DFT results

* the aqueous cleavage of the Si-N bond of Si(OH)3-NH2 (a cluster model of silicon nitride) by HCl, 3 further explicit waters, etchant at 1 mol/L, its parts already together, associative path: PBE0-D3(BJ)/SMD//B3LYP-D4 (remark: this method missed its lab check; the change with temperature is unreliable; ωB97M-V's Si-N barriers are far below those from measured etch rates) log10 of the Eyring rate constant per bond (s⁻¹) at 80 °C and 1 M preassociated etchant 4.9
* isolated system of one neutral manganese atom and one neutral tin atom, collision: head-on, energy: CM frame, electronic state: lowest found: scalar-relativistic LDA (remark: not checked against measurements) classical turning point at 1 eV 1.865 Å, classical turning point at 3 eV 1.777 Å, classical turning point at 10 eV 1.598 Å, classical turning point at 30 eV 1.374 Å, classical turning point at 100 eV 1.102 Å, classical turning point at 300 eV 0.846 Å
* B-tantalum pentoxide, Cr-on-Ta substitution (Cr_Ta): r²SCAN chromium Bader net charge at a total defect charge of +1 2.29 e, chromium Bader net charge at a total defect charge of 0 2.22 e, chromium Bader net charge at a total defect charge of -1 2.10 e, chromium Bader net charge at a total defect charge of -2 1.93 e
* the gas-phase reaction Al(CH3CH(CH2)CH3)2(iPr-amd) → Al(CH3CH(CH2)CH3)2 + iPr-amd, iPr-amd: N,N'-diisopropylacetamidinate: RPBE//PBE0-D3(BJ) (remark: not checked against measurements) 298 K enthalpy of reaction 405.0 kJ mol⁻¹
* gas-phase formation of the bare Rh⁺ ion via e⁻ + Rh(OAc) → Rh⁺ + OAc + 2e⁻: ωB97M-V//ωB97X-D3(BJ) (remark: not checked against measurements; an atom's spin-orbit lowering may be too small) thermochemical onset at 0 K 10.96 eV
* perovskite SrHfO3 supercell of 8 formula units with 1 Hf replaced by Mg and 1 O removed, lowest-energy config. found, stress = 0, SG P1, pseudocubic a ≤ b ≤ c: PBEsol on r2SCAN+rVV10 geometries (remark: not checked against measurements) mean Z*aa(Mg) 1.78 e, avg. Mg Born effective charge (BEC, bb component) 2.45 e, site-averaged BEC of Mg along c 2.46 e, mean Z*aa(O) -2.57 e, avg. O Born effective charge (BEC, bb component) -2.63 e, site-averaged BEC of O along c -2.64 e
* reaction Al(iPr-amd)* → Al* + iPr-amd* on Cu(111), iPr-amd: N,N'-diisopropylacetamidinate: harmonic transition-state theory on RPBE//rev-vdW-DF2 log10(kf/s⁻¹) at 200 °C -17.9, log10(kf/s⁻¹) at 300 °C -12.8, log10(kf/s⁻¹) at 400 °C -9.3, log₁₀(k_−1/s⁻¹), reverse step, per site with θ = 1 for each reacting adsorbate, T = 300 °C 10.2
* F-terminated β-Ga2O3(010) (11.6 F/nm²), ligand transfer F* + AlCl2(CH3) → Cl* + AlFCl(CH3), which hands Cl to a top Ga atom (originally bonded to 3 F and 2 O), surface unit cell of 1.37 nm²: r2SCAN+rVV10 (remark: this method missed its lab check on barriers; a higher saddle may lie on the way; a lower path may exist; the surface is metastable, as it has a lower form) activation energy from the adsorbed state 0.71 eV, transition state energy with respect to the separated reactants -1.91 eV, reverse barrier height referenced to the adsorbed products 0.77 eV, maximum energy climb along the path through desorption, from any state to a later one 2.05 eV
* hexagonal ruthenium (space group P63/mmc), interstitial C paired with Al substituting for Ru, periodic simulation cell of 96 sites: PBEsol on rescaled r2SCAN geometries (remark: not checked against measurements; the interaction reaches far, so further shells and periodic images may matter; only an order of magnitude, with no vibrational entropy) common logarithm of the equilibrium pair formation constant at 100 °C (pairs over the product of unbound solutes, each normalised per host atom, at infinite dilution) 3.1, common logarithm of the equilibrium pair formation constant at 400 °C (pairs over the product of unbound solutes, each normalised per host atom, at infinite dilution) 2.2
* thermal ALD of TiSi2 on Si-terminated C54-TiSi2(111) from Ti(CH3)2Cp2, then SiCl4, then H2, doses: 10 Pa for 2 s then 100 Pa for 10 s then 100 Pa for 10 s, with 5 s purges: a mean-field microkinetic model on r2SCAN+rVV10//rev-vdW-DF2 (worse than guessing on published processes) (remark: this model missed its lab check; the model has no sink for the precursor's carbon, so any that stays limits growth; saturation is unsure, as dense layers rebuild the surface; no growth of TiSi2, with solid SiC favoured; that may be false, as this functional puts deposition too far uphill) net Si growth per cycle at 200 °C 0.00 atoms/nm², net Ti growth per cycle at 200 °C 0.00 atoms/nm², net Si growth per cycle at 300 °C 0.00 atoms/nm², net Ti growth per cycle at 300 °C 0.00 atoms/nm²
* amorphous indium gallium zinc oxide with an atomic ratio of In:Ga:Zn = 1:1:2, O atom (bonded to 1 In and 3 Zn; 3.71 Å from the defect) at an O vacancy (charge +2; the missing O was bonded to 1 In, 1 Ga and 2 Zn; nearest metals Zn at 1.8 Å, In at 2.3 Å, Zn at 2.5 Å, Zn at 3.0 Å and Ga at 3.1 Å): LAK on r2SCAN geometries (remark: such values missed their lab check; a learned potential made the glass; includes a lasting rearrangement of the glass) nuclear quadrupole coupling constant C_Q of ¹⁷O -2.37 MHz
* scission of SiHF3* into SiF3* and H* on the (011) face of PtSi terminated by Si (axes b < a < c): harmonic transition-state theory on RPBE//rev-vdW-DF2 log₁₀(k_−1/s⁻¹), reverse step, per site with θ = 1 for each reacting adsorbate, T = 300 °C -0.5, log10 of the probability of reaction per surface impingement from the gas at 300 °C -7.9
* gas-phase dissociative electron attachment e⁻ + SnMe2F → SnMe2⁻ + F: ωB97M-V//ωB97X-D3(BJ) (remark: not checked against measurements) thermochemical onset at 0 K 3.32 eV
* freestanding HfO2 membrane with (-111) faces and 5 cation layers, derived from the monoclinic P21/c polymorph, 44 Å² surface cell, 1 × (one O swapped for 2 Cl) on each of the top and bottom faces: r2SCAN+rVV10 (remark: not checked against measurements) surface stress along the 6.69 Å cell edge (tensile positive) 0.92 N/m, surface stress ⊥ 6.69 Å cell edge (+ tensile, − compressive) 1.72 N/m, magnitude of the shear component of the surface stress along the 6.69 Å axis 0.02 N/m
* gas-phase dissociative ionization e⁻ + GeH2(iBu) → GeH2⁺ (as loosely held pieces) + iBu + 2 e⁻: r2SCAN-D4//ωB97X-D3(BJ) (remark: not checked against measurements) thermochemical onset at 0 K 10.98 eV
* the gas-phase reaction InHCl2 → InCl2 + H: ωB97M(2)//PBE0-D3(BJ) (remark: not checked against measurements) ΔH_diss(298 K) of the bond 284.8 kJ mol⁻¹